1. amorphous InGaZnO4 (cooled at 270 K/ps), O atom (bonded to 3 In and 1 Zn; 2.98 Å from the defect) at interstitial H (charge -1; as a hydroxyl; nearest metals Zn at 2.6 Å, Zn at 2.7 Å, Zn at 2.8 Å, In at 2.9 Å and In at 3.3 Å): r2SCAN meta-GGA (remark: such values missed their lab check; a learned potential made the glass; metals trap two of the electrons, and in HSE06 such forms are almost never as stable as charge +1; includes a lasting rearrangement of the glass) ¹⁷O quadrupole coupling C_Q (eQV_zz/h) -1.84 MHz, EFG asymmetry parameter η 0.89